Crystal & Case & Functional & Remark & Result \\
\hline
2H-MoS$_{2}$ & complex formed by the hydrogen interstitial and oxygen incorporated on the sulfur sublattice (H$_{\mathrm{i}}$–O$_{\mathrm{S}}$), 2H polytype, at the measured lattice, charge +1, C3v symmetry, local vibrational mode: the 3rd highest of 3 & RPBE & - & harmonic wavenumber 497 cm-1 \\
α-cristobalite SiO2(101) with 4.9 NH2 per nm² & band of the scissor of NH2 bonded to Hf and Si (mixed with the scissor of NH2 bonded to Si; 2 modes per cell) at the reacting site after the step N-H* + HfCl4 → N-HfCl3* + HCl, 1.6 nm² cell & HSE06-D3(BJ) & such values missed their lab check in r2SCAN+rVV10; one of several forms of this termination; the product may have lower forms & harmonic wavenumber (intensity-weighted mean) 1573 cm-1 \\
AlN(10$\bar{1}$0) with 1 ML NH$_{2}$ atop surface Al and 1 ML H atop surface N (one per site) & band of the bend of NH bonded to Al and Si (the higher in wavenumber of 2 such; one mode per cell) at the reacting site after the step N-H* + SiMe3(NMe2) → N-SiMe3* + HNMe2, 0.9 nm² cell & rev-vdW-DF2 & the product may have lower forms & harmonic wavenumber 1164 cm-1 \\
hydroxylated monoclinic HfO2(-111), with 2.3 terminal OH and 2.3 bridging OH per nm² & band of the bend of OH bonded to two Hf (the highest in wavenumber of 5 such; one mode per cell) at the reacting site after the step O-H* + HfI4 → O-HfI3* + HI, 1.3 nm² cell & r²SCAN+rVV10 & such values missed their lab check in r2SCAN+rVV10; the product may have lower forms & harmonic wavenumber 1114 cm-1; harmonic wavenumber with D in place of H 809 cm-1 \\